Computed values

Compound, Space group, System, Functional, Result
inverse spinel diiron nickel tetraoxide, "Imma, No. 74", -, r2SCAN+U, average volume per atom 10.4 Å3/atom
MgZrS2, "P6_3/mmc, No. 194", spin polarisation off, DFT-r2SCAN, shear modulus G 75 GPa; Young's modulus E 183 GPa
Mn2OsO6, C2, -, DFT-r2SCAN, E_form -1.64 eV/atom
LiCuFeF6, "P4_2nm, No. 102", -, r2SCAN+U, spin polarisation of the current along its most favourable direction 0.0 %; maximum altermagnetic spin splitting 0.00 eV; average altermagnetic spin splitting 0.000 eV; altermagnetic (AM) stabilisation energy ΔE = min(E_non-AM) − min(E_AM) -7.8 meV per magnetic atom
Nb3Mo2Re3, "R32, No. 155", -, DFT-r2SCAN, magnetic moment 0.00 μB per atom
KNa2Zn3Sb3, "Cm, No. 8", -, HSEsol, E_form -0.36 eV/atom
PbHgF4, "Pmc2_1, No. 26", -, optB86b-vdW, density 9.20 g/cm^3; formation energy with respect to competing phases -7 meV per atom
K2CrCl4, P21/c, -, DFT-r2SCAN, computed band gap 1.90 eV